Computed values

PBEsol predicts that MgZn3Te4 (P3m1) has an atomic volume of 29.2 Å³/atom.

PBEsol gives Mo incorporated on the Ti sublattice in half-Heusler TiPtGe (F-43m) (substitution level 1/8) (remark: doubtful: the moment doesn't fit the electron count, so bands are partly filled on this k-mesh) a total spin magnetic moment of the cell of 1.778 μB and a largest atomic spin magnetic moment of 0.972 μB.

rev-vdW-DF2 predicts that Li incorporated on the Cd sublattice in chalcopyrite CdSnAs2 (I-42d) (substitution level 1/8) (remark: doubtful) has an energy of substitution of -0.17 eV.

HSE06 gives ZrCu3 (P63/mmc) a calculated electronic band gap of 0.00 eV.

r2SCAN predicts that In6GaSn2(001) surface (C2/m) (slab thickness = 10.1 Å) has a calculated electronic band gap of 0.00 eV.

r2SCAN+rVV10 gives InCu3O2 (Cmce) a calculated electronic band gap of 0.00 eV.

r2SCAN+rVV10 gives an atomically thin sheet of MnGeSe4 (P2/m) (2L) a work function of 5.73 eV.

SevenNet-0 (machine-learned potential) gives LuScNiGa (I4/mmm) a B0 of 78 GPa.

HSE06 predicts that Au2AgCuIn(11-20) surface (R3m) (slab thickness = 8.9 Å) has a calculated electronic band gap of 0.00 eV.

PET-OMat-S (machine-learned potential) predicts that Rh substituting for Co (site 2 of 4) in TaNb2MoCo8 (P3m1) (1 in 24) has an energy of substitution of -0.09 eV.

rVV10 predicts that an atomically thin sheet of BaBi2O4 (R-3m) (2L) has an ionization potential of 4.70 eV.

PBEsol predicts that HfGaAl(001) surface (P4/nmm) (slab thickness = 7.0 Å) has a DOS within ~0.2 eV of EF of 0.878 states/eV per atom.

r2SCAN predicts that Hf3Rh4In (C2/m) has an atomic volume of 17.1 Å³/atom.

BLYP predicts that CdHgTe2(110) surface (I-42d) (slab thickness = 11.5 Å) (remark: doubtful: it includes the strain energy of another functional's geometry) has a surface energy γ of 0.12 J m-2.

DD-RSH-CAM gives a neutral O vacancy (site 2 of 2) in Mn3WO6 (R3) (40-atom cell) a calculated HOMO-LUMO gap of 1.774 eV, a total spin magnetic moment of the cell of 20 μB and a largest atomic spin magnetic moment of 4.496 μB.

HISS predicts that P incorporated on the N sublattice (3-fold site) in Ca3TaNb3N8 (R-3m) (12.5% P substitution) has a DOS within ~0.4 eV of EF of 0.176 states/eV per atom.